Simulation summary

## Ba3CeVS6 (R-3c)
r2SCAN+rVV10 results
magnetic moment per atom: 0.27 μB/atom

## Ac2MnO6Zn (C2/m)
r2SCAN+U results
magnetic moment per atom: 0.00 μB/atom

## In2MoO8U (Cmmm)
r2SCAN+U results
magnetic moment per atom: 0.00 μB/atom

## Ra6NpO8 (Fm-3m)
r2SCAN+U results
magnetic moment per atom: 0.20 μB/atom

## Ag2F5Pd (C2/c)
r2SCAN meta-GGA results
magnetic moment per atom: 0.00 μB/atom

## CoHfRhSc (F-43m)
r2SCAN meta-GGA results
magnetic moment per atom: 0.26 μB/atom

## CoNi5Ti6 (C2/m)
r2SCAN meta-GGA results
magnetic moment per atom: 0.16 μB/atom

## CuNiO4Sn (Imma)
r2SCAN+U results
magnetic moment per atom: 0.00 μB/atom

## AsCl6KMn (P312)
r2SCAN+U+rVV10 results
magnetic moment per atom: 0.00 μB/atom

## KO3Pt (R-3)
r2SCAN meta-GGA results
magnetic moment per atom: 0.20 μB/atom

## MgMnIr2 (P4/mmm)
r2SCAN meta-GGA results
magnetic moment per atom: 0.00 μB/atom

## CrHf3Se8 (R-3m)
r2SCAN+rVV10 results
magnetic moment per atom: 0.00 μB/atom

## NSbU (P4/nmm)
r2SCAN meta-GGA results
magnetic moment per atom: 0.00 μB/atom

## Li4PaNp3S8 (R-3m)
r2SCAN meta-GGA results
magnetic moment per atom: 0.88 μB/atom

## CsF6NiTl (Imma)
r2SCAN+U results
magnetic moment per atom: 0.00 μB/atom

## AlV5 (Cmmm)
r2SCAN meta-GGA results
magnetic moment per atom: 0.00 μB/atom